Calculated properties

Within HSE06, a zinc-on-boron substitution in c-BN (+1 charge state with 2 unpaired e⁻) (remark: rough, as its spin state depends on the k-points) is found to have a d(Zn–N) to the closest N atom of 1.78 Å, a radial force constant of the shortest Zn–N pair of 22.5 eV/Å², a Zn–N distance (2nd to 4th nearest N atoms) of 1.83 Å and a bond-stretching force constant between zinc and each of its 2nd to 4th closest nitrogen atoms of 14.3 eV/Å².